Computed values

hexagonal ruthenium in P6$_3$/mmc, Si–Si solute pair (both atoms on Ru lattice sites), supercell of 96 sites, pair distance 3.82 Å, ideal sites 3.79 Å apart, 4 shared host neighbours
functional: RPBE on rescaled r2SCAN geometries
remark: the same calculation in r2SCAN missed its lab check on indium's pairs in Cu and Ag; the interaction reaches far, so further shells and periodic images may matter
binding energy (positive if they attract): 0.003 eV

Mo in Im-3m, W-N pair (W on Mo's site and interstitial N), 108-site supercell, 3.55 Å apart, sharing 2 host neighbours, N beside 6 Mo
functional: DFT (r2SCAN)
remark: not checked against measurements
binding energy (positive if they attract): -0.012 eV